DFT results

At the r2SCAN meta-GGA level, ScTi [Amm2] shows a calculated VBM–CBM gap of 0.00 eV.

At the HSE06 hybrid DFT level, La2YSb3 [Immm] shows a calculated VBM–CBM gap of 0.00 eV.

At the HSE06 hybrid DFT level, Cu2In2Te3S [C2] shows a calculated VBM–CBM gap of 0.99 eV.

At the HSE06 hybrid DFT level, C14H10BrN3O3S [P-1] shows a calculated VBM–CBM gap of 2.58 eV.

According to HSE06 hybrid DFT, LiAgMgCl4 [Imma] has a calculated VBM–CBM gap of 4.80 eV.

According to HSE06 hybrid DFT, RbNaTlBi [R3m] has a calculated VBM–CBM gap of 0.71 eV.

According to r2SCAN meta-GGA, Li2PoS3 [P2_1/c] has a calculated VBM–CBM gap of 0.90 eV.

According to r2SCAN meta-GGA, Y6Pt2Zn [Immm] has a calculated VBM–CBM gap of 0.00 eV.

According to r2SCAN meta-GGA, SrSbO3 [P2_1/c] has a calculated VBM–CBM gap of 1.47 eV.

At the HSE06 hybrid DFT level, Pb2VBr6 [R-3] shows a calculated VBM–CBM gap of 2.55 eV.

At the HSE06 hybrid DFT level, Cd4Te3Se [Pmm2] shows a calculated VBM–CBM gap of 1.39 eV.

At the GW (G0W0 from r2SCAN) level, Al2Te5 [C2/m] shows a calculated VBM–CBM gap of 1.71 eV.

According to HSE06 hybrid DFT, CaSc2O4 [Fd-3m] has a calculated VBM–CBM gap of 5.57 eV.

At the r2SCAN+rVV10 level, KLiCeBr6 [P-31c] shows a calculated VBM–CBM gap of 1.51 eV.

According to HSE06 hybrid DFT, CsRbCdH4 [Cmcm] has a calculated VBM–CBM gap of 4.17 eV.

At the HSE06 hybrid DFT level, K2TeSe2 [Cmc21] shows a calculated VBM–CBM gap of 1.28 eV.

According to HSE06 hybrid DFT, C9H11O3N [P1] has a calculated VBM–CBM gap of 4.64 eV.

According to HSE06 hybrid DFT, C26H18Cl2N2Pd [P-1] has a calculated VBM–CBM gap of 2.50 eV.

According to HSE06 hybrid DFT, RbK5O3 [C2/m] has a calculated VBM–CBM gap of 1.76 eV.

According to HSE06 hybrid DFT, Cs2LiCr3F12 [R-3m] has a calculated VBM–CBM gap of 4.84 eV.

According to HSE06 hybrid DFT, Ba2GaTiTe5 [Cmc21] has a calculated VBM–CBM gap of 1.13 eV.

According to r2SCAN meta-GGA, GdY2Mg3ZnTl2 [Amm2] has a calculated VBM–CBM gap of 0.00 eV.

At the HSE06 hybrid DFT level, Ca2NiPd4Ge3 [P-4m2] shows a calculated VBM–CBM gap of 0.00 eV.

According to HSE06 hybrid DFT, MnFe2Br8 [C2/m] has a calculated VBM–CBM gap of 2.57 eV.